Calculated properties

- A15 V3Si [#223]: r2SCAN-L formation energy from the elements -0.44 eV per atom [lab value: formation enthalpy = -150.7 kJ/mol (cubic)]
- Al5 Ni1 [#164]: PET-OMat-S (machine-learned potential) average volume per atom 15.1 Å³ per atom
- C1 Ge1 Si6 [#160], at p = 5 GPa: DFT-PBEsol lowest q = 0 optical phonon frequency ν_opt (minus sign if imaginary) 76.25 cm-1
- In5GaP5As [P3m1]: PET-OMat-S (machine-learned potential) formation energy from the elements -0.24 eV per atom